PBE+D3(BJ) predicts that a 2D sheet of Sb2Te3 (+0.5% biaxial strain in its plane) has a conduction band minimum below the vacuum level of 4.21 eV.

revTPSS predicts that AuBiH4 (space group Cmmm) has a N(E) within ~0.2 eV of E_F of 0.234 states/eV per atom.

vdW-DF-C09 gives In4Te2SeS (space group P3m1) (-1.5% biaxial strain in the (0001) plane) a calculated band gap of 0.36 eV.

GGA-PBE gives CuO2 (space group Fd-3m) a lattice parameter a of 8.277 Å, a mass density of 4.477 g/cm3 and a mean distance to the closest neighbouring atom of 1.946 Å.

GGA-PBEsol predicts that Al2PAs (space group R3m) (-1.5% uniaxial strain along [1-100]) (remark: without LO-TO splitting) has a highest phonon wavenumber at q = 0 (without LO–TO splitting) of 419 cm^-1.

MACE-MPA-0 (machine-learned potential) predicts that Zr3Co3Ge2Si (space group P-6) has an incompressibility of 168 GPa.

GGA-PBEsol predicts that Ga3P2N (space group Cc) has a minimum first-shell coordination distance d_min of N of 1.977 Å and a d_max from N to its first coordination shell of 2.032 Å.

GGA-PBEsol predicts that WC-type MoN (space group P-6m2) (remark: doubtful: it includes the strain energy of another functional's geometry) has a relative energy vs. the P63mc polymorph of 99.91 meV per atom.

MEAM (force field) predicts that bcc Co (remark: doubtful: the cell is unstable against strain in DFT) has an incompressibility of 197 GPa. In the lab, Co (P63/mmc) shows a bulk modulus of 191.4 GPa (300 K).

optB88-vdW gives Al4Te2SeS (space group P3m1) a calculated band gap of 1.01 eV.

GGA-PBEsol gives Li2HfMoO6 (space group R3) (-0.5% uniaxial strain along [0001]) an avg. transverse strain ε_T of 0.152 %.

GGA-PBEsol gives NiAuSn8 (space group C222) (+2.4% biaxial strain in the (100) plane) a N(E) within ~0.2 eV of E_F of 0.420 states/eV per atom, a ΔE vs. the undeformed cell of 10.00 meV per atom and a ⟨σ_∥⟩ (tension positive) of 2.667 GPa.